1. Zr3Sr in contact with a-SiO2: r²SCAN with HSE06 band edges (remark: a learned potential made the glass; doubtful) hole barrier 6.31 eV
2. tetragonal Ir3Si(001)/hexagonal Mg(0001), lattice match 4: r²SCAN+rVV10 work of separation 4.09 J/m², shortest distance across 2.53 Å, contact potential 1.37 eV
3. ZrCuSiP (P4/nmm, #129), (111) surface plane: r2SCAN work function 4.16 eV
4. F-43m InP(100) on P63/mmc MoTe2(0001): r²SCAN+rVV10 with HSE06 band edges valence offset (film less substrate) 0.228 eV, conduction offset (film less substrate) 0.401 eV
5. cubic CaSe(100)/cubic BaSnO3(100): r²SCAN+rVV10 work of separation 1.83 J/m², shortest distance across 2.59 Å, interface dipole 0.525 eV
6. W/BeTe(001) Schottky junction: r2SCAN interface energy 2.37 J/m²
7. sodium bismuth fluoride (NaBiF4) (P4/mmm, #123): r2SCAN formation energy -2.75 eV per atom
8. NbRhSb (F-43m, #216): r²SCAN+rVV10 formation energy -0.43 eV per atom